First-principles data

Calculations on Sr2UNpO6 (P21/c) with r2SCAN+U yield a nearest neighbours (Np–O) of 2.24 Å, a nearest neighbours (U–O) of 2.25 Å and a nearest neighbours (Sr–O) of 2.51 Å.
With r²SCAN, we obtain for CaIrSi3 (I4mm) a bulk modulus of 119 GPa.
With HSE, we obtain for Zn2Ni3SbO8 (R-3m) a calculated band gap of 0.0 eV.
Calculations on CuNiSn4Sr2 (Amm2) with r²SCAN yield a unscreened plasma energy of free electrons of 4.25 eV, a least unscreened plasma energy over polarisations of 3.53 eV, a lowest plasmon of 12.44 eV, a sunlight absorbed by an opaque piece of 46 %, a daylight through a 10 nm film of 31 % and a width of hyperbolic range of 0.00 eV.
Calculations on PtTe2 (P6_3mc) with r2SCAN+rVV10 yield a mean Bader basin volume (Pt) of 20.7 Å³ and a mean Bader basin volume (Te) of 29.2 Å³.
With r2SCAN+rVV10, we obtain for AuHgTe2Tl (P2/c) an absorption of a small sphere in water (400 to 700 nm) of 11 μm²/μm³ and an absorption of a small sphere in water (700 to 1350 nm) of 3.2 μm²/μm³.
Calculations on Pt3I8 (P41212) with r2SCAN+rVV10 yield a calculated least direct gap with spin-orbit coupling of 0.53 eV.
With r²SCAN, we obtain for AsSc3 (Pnma) a formation energy of -0.8 eV/atom.
Calculations on AlGa6 (P4/mmm) with r²SCAN yield an interband ε2 (3 eV) of 7.6 and an interband ε2 (5 eV) of 1.6.
With r²SCAN, we obtain for C2Cs2Pd (P-3m1) an electron density of states mass of 1.2 m_e, an effective density of conduction states at 300 K of 3.4e+19 per cm³, a distance to the next conduction band of 0.00 eV, a hole mass of 0.76 m_e, a hole density of states mass of 5.6 m_e and an effective density of valence states at 300 K of 3.4e+20 per cm³.
With r²SCAN, we obtain for ordered In0.25Ga0.75N (P3m1) a mean Bader charge (In) of 1.55 e, a mean Bader charge (Ga) of 1.64 e and a mean Bader charge (N) of -1.62 e.
With r2SCAN shifted to the HSE06 gap, we obtain for Ag3SCl (P21) a refractive index at long wavelengths of 2.46, an electronic permittivity of 6.06, a refractive index at 589 nm of 2.75, a birefringence at long wavelengths of 0.181, a birefringence at 589 nm of 0.333 and an onset of direct absorption at 1 per μm of 1.87 eV.
With r²SCAN, we obtain for ScZrCu4Al2 (P4/mmm) an electrons per atom (filled shells, Al 3p) of 2.8 and a band centre from the Fermi level (filled shells, Al 3p) of -3.16 eV.
Calculations on Br6Cu5Li (P3m1) with r2SCAN+rVV10 shifted to the HSE06 gap yield a calculated onset above band gap of 0.23 eV, an onset of direct absorption at 10 per μm of 4.74 eV, a direct absorption at 589 nm of 0.00 per μm and an efficiency of an ideal solar cell 0.5 μm thick by direct absorption of 5.4 %.
Calculations on C15 Laves phase CeMg2 (Fd-3m) with r²SCAN yield an absorption of a small sphere in water (400 to 700 nm) of 24 μm²/μm³ and an absorption of a small sphere in water (700 to 1350 nm) of 4.6 μm²/μm³.
Calculations on FNpO4P (C2/m) with r²SCAN yield a sizes of spin moments (with spin-orbit coupling, Np) of 2.47 μB.